First-principles data

- CoZr₃S₆ [Cm]: r2SCAN meta-GGA volume 20.6 Å³/atom
- Au₂P₂S₆ [C2/c]: LAK density 3.62 g/cm³
- CdCr₂SeS₃ [Imm2]: HSE06 hybrid DFT density 4.60 g/cm³, energy above competing phases 8 meV/atom
- Mg₂FeRuO₆ [R3]: r2SCAN meta-GGA density 4.84 g/cm³, cohesive energy 5.13 eV/atom
- Ca3FeRhO6 [R-3c], (12-32) surface: r2SCAN+U surface energy 1.28 J/m2
- Ti₄Ta₇Mn [P4/mmm]: DFT (PBEsol) formation energy 0.07 eV/atom
- C₃HBN [P-3m1]: r2SCAN+rVV10 calculated band gap 2.49 eV
- Na₂MgMn₂P₂F₂(001) slab [I4/mmm]: r2SCAN meta-GGA (remark: may be polar) surface energy 1.37 J/m2
- SrTh2H6 [P-3m1]: r2SCAN meta-GGA density 7.14 g/cm³, energy above competing phases 7 meV/atom, cohesive energy 3.66 eV/atom, states at Fermi level 0.18 per eV per atom
- K₃Cu₂O₅ [Cmmm]: r2SCAN+U formation energy -1.02 eV/atom
- Mg₂Ti(CN₂)N₂ [P2/c]: r2SCAN+rVV10 formation energy -1.18 eV/atom
- ThFe₂(11-20) slab [P6₃/mmc]: r2SCAN meta-GGA surface energy 1.53 J/m2
- YTi4Mn2 [I4/mmm]: r2SCAN meta-GGA volume 18.6 Å³/atom
- Bi₂CrS₄ [Pm]: r2SCAN+rVV10 formation energy -0.57 eV/atom
- CaBe2P2 [P-3m1], compare: elements: DFT (PBEsol) volume in PBEsol 15.60 Å³ per atom, formation energy in PBEsol -0.765 eV per atom
- cesium hexafluororhenate(IV) [P-3m1]: r2SCAN meta-GGA volume 18.9 Å³/atom
- Hf₂TaC [P4/nmm]: r2SCAN meta-GGA density 13.87 g/cm³, energy above competing phases 65 meV/atom, cohesive energy 7.59 eV/atom, states at Fermi level 0.68 per eV per atom
- D03 Fe3Ga [Fm-3m], (110) surface: r2SCAN meta-GGA surface energy 1.87 J/m2
- Li6SrIn6Ge6 [R-3m], no spin: r2SCAN meta-GGA volume 21.8 Å³/atom
- Mg₅Be₇As₈ [Pm]: r2SCAN+rVV10 calculated band gap 0.96 eV
- Mn2Pd [Cmmm]: r2SCAN meta-GGA shear modulus 59 GPa, Young's modulus 153 GPa
- antimony telluride iodide [C2/m]: r2SCAN+rVV10 bulk modulus 20 GPa
- Fe₁₅Pd [Pm-3m]: r2SCAN meta-GGA density 8.19 g/cm³, energy above competing phases 1 meV/atom, cohesive energy 4.65 eV/atom, states at Fermi level 0.66 per eV per atom
- orthorhombic TiNiSi: r2SCAN meta-GGA density 5.75 g/cm³, energy above competing phases -81 meV/atom, cohesive energy 5.54 eV/atom, states at Fermi level 0.12 per eV per atom